Calculated properties

## TaV4 in R-3m, no. 166
DFT (r2SCAN) results
density of states within about 0.2 eV of the Fermi level: 1.593 states/eV per atom
Drude plasma energy (mean over directions): 6.068 eV
Drude plasma energy (in the basal plane): 6.067 eV
resistivity times mean free path, ρλ (mean over directions): 5.155 10⁻¹⁶ Ω m²
resistivity times mean free path, ρλ (in the basal plane): 5.150 10⁻¹⁶ Ω m²
resistivity times mean free path, ρλ (along c): 5.164 10⁻¹⁶ Ω m²

## Ge2SSe2Te in P3m1, no. 156
r2SCAN+rVV10 results
density of states within about 0.2 eV of the Fermi level: 0.399 states/eV per atom